gaseous TiCl3(dmae)⁻, doublet, anion of: trichloro(2-dimethylaminoethoxo)titanium | ωB97X-D3(BJ) | smallest Cl–Ti–N bond angle: 84 deg | widest Cl–Ti–N angle: 170 deg | smallest Cl–Ti–O bond angle: 98 deg | widest Cl–Ti–O angle: 135 deg | angle N-Ti-O: 75 deg